Simulation summary

When rhombohedral ordered SnS₀.₂Te₀.₈ (#166) is calculated with DFT-PBEsol, the computed band gap is 0.0 eV.